Within r2SCAN+rVV10, C28H26N4O10S2 in P-1 is found to have an effective mass of electrons of 12.00 m0.
Ba2CuUO6 in I4/mmm was studied in HSE06 hybrid DFT, where its calculated minimum direct energy gap equals 3.16 eV and its calculated SOC-corrected band gap equals 3.03 eV.
Within r2SCAN+rVV10, La2AuSb4 in P-4m2 is found to have a calculated SOC-corrected band gap of 0.00 eV.
Sr4TeSe3 in P2/c was studied in r2SCAN+rVV10, where its shear modulus equals 28.5 GPa, its Young's modulus (Y) equals 70.3 GPa, its Poisson's ratio ν equals 0.23, its crystallographic density D_x equals 4.63 g/cc, its K equals 43.7 GPa and its universal anisotropy factor A_U equals 0.74.
Within r2SCAN+rVV10, TeSe2 in C2 is found to have a hydrostatic pressure coefficient of the energy gap of -210 meV/GPa, a calculated change in band gap per unit volumetric strain of 3.59 eV, a calculated volume deformation potential of the minimum direct band gap of 4.26 eV and a K of 17.1 GPa.
Within r2SCAN meta-GGA, Er3CuSnS7 in P63 is found to have a bulk modulus of 67 GPa.
Within r2SCAN meta-GGA, Sc2Rh3Zn2 in C2/m is found to have a reflectivity (450 nm) of 42 %, a reflectivity (550 nm) of 49 %, a reflectivity (633 nm) of 56 % and a reflectivity (650 nm) of 56 %.
Within r2SCAN meta-GGA, Sr2Tc2Ge2N in C2/m is found to have a N(E_F) of 0.44 per eV per atom.
In experiments on Ag2Te (α, monoclinic, P21/c), the band gap is 0.1 eV. Within HSE06 hybrid DFT, silver telluride (Ag2Te) in Pmmn is found to have a calculated minimum direct energy gap of 0.10 eV and a calculated SOC-corrected band gap of 0.00 eV.
Within r2SCAN+rVV10, Cs2PaBr5Cl in I4mm is found to have a magnitude of the Cl quadrupole coupling constant of 1.83 MHz and a max. NQR freq. (Cl) of 0.915 MHz.
Within r2SCAN meta-GGA, monoclinic cobalt monogermanide is found to have a reflectivity (450 nm) of 45 %, a reflectivity (550 nm) of 45 %, a reflectivity (633 nm) of 49 % and a reflectivity (650 nm) of 50 %.
Pd6Au2Sb in C2/m was studied in r2SCAN meta-GGA, where its Pd–Au nearest-neighbor distance equals 2.71 angstrom and its Pd–Sb nearest-neighbor distance equals 2.75 angstrom.